chalcopyrite cadmium silicon diarsenide; HSE; calculated least direct gap 1.44 eV; calculated band gap with spin-orbit coupling 1.39 eV; vs measured: band gap = 1.6 eV (chalcopyrite, 298 K), band gap = 1.55 eV (chalcopyrite, 298 K, direct)
SrMg2N2 (space group P-3m1), (0001) surface; r²SCAN; surface energy 1.1 J/m2
SnSb2Te4 (space group R-3m, no. 166); HSE06 with spin-orbit coupling; inversion energy by HSE06 (negative if inverted) -0.19 eV; band gap by HSE06 with spin-orbit coupling 0.16 eV; topological band gap by HSE06 0.16 eV
(010) Zn2CaO3 surface (space group Immm, no. 71); r²SCAN; ionization energy 5.0 eV
NbCuO3 (space group C2/m, no. 12), gap: HSE06, wavelength: 589, thickness: 500; r²SCAN; calculated Kane energy of the transition across the least direct gap 0.04 eV
(001) CuAu-ordered In0.5Al0.5As surface (space group P-4m2, no. 115); r2SCAN+rVV10; surface energy 1.0 J/m2
Ni4ScP3 (space group P4/mmm, no. 123); r²SCAN; mean ε2 of the transitions between bands from 800 to 2500 nm 18.2; mean absorption of a small sphere in water from 700 to 1350 nm 8.4 μm² per μm³; mean absorption of a small sphere in water from 400 to 700 nm 16.4 μm² per μm³
W2NiLi2O8 (space group P-1, no. 2); r2SCAN+U; density 7.04 g/cm³; energy above competing phases -9 meV/atom
Bi4As3S (space group Pm, no. 6); GGA-PBEsol; net moment 0.0 μB/atom
CrSr3Se5 (space group P6_3/mcm, no. 193); r²SCAN; largest atomic moment 2.88 μB; magnetisation 0.00 T; size of the spin polarisation at Fermi level 0.00 %; lead of parallel spins over the best other order -21 meV per magnetic atom
Ti4WIr3 (space group Im-3m), (110) surface; GGA-PBEsol; surface energy 2.5 J/m2
Gd2CaTe4 (space group P2/m, no. 10); r2SCAN+rVV10 (remark: the magnetic order is undecided); largest atomic moment 7.03 μB; magnetisation 0.00 T; lead of parallel spins over the best other order -1 meV per magnetic atom